crystal & system & theory & remark & result \\
\hline
amorphous Ga-Zn-O with Ga:Zn = 5:1 & O atom (bonded to 2 Ga and 1 Zn; 3.09 Å from the defect) at interstitial H (charge -1; as a hydroxyl; nearest metals Zn at 2.2 Å, Ga at 2.6 Å, Ga at 2.7 Å, Ga at 2.8 Å and Ga at 2.9 Å) & DFT (r2SCAN) & such values missed their lab check; a learned potential made the glass; metals trap two of the electrons; includes a lasting rearrangement of the glass & ¹⁷O C_Q 5.81 MHz; electric field gradient asymmetry parameter 0.50 \\
amorphous 2:3:1 indium-gallium-zinc oxide & O atom (bonded to 2 In and 1 Ga; 2.82 Å from the defect) at interstitial H (charge +1; as a hydroxyl; nearest metals Ga at 2.3 Å, In at 2.6 Å, In at 2.7 Å, In at 2.9 Å and In at 2.9 Å) & LAK on r2SCAN geometries & such values missed their lab check; a learned potential made the glass & ¹⁷O C_Q 5.04 MHz \\